With r2SCAN, we obtain for tetragonal Co4CaSi6 (I-42m) an unscreened intraband plasma energy of 2.72 eV, a minimum Drude plasma frequency over polarization directions of 1.69 eV, a lowest volume plasmon energy Ep of 19.39 eV, an αs (opaque sample) of 55 %, a luminous transmittance of a 10 nm thick film of 23 % and a spectral extent of optical hyperbolicity of 0.00 eV.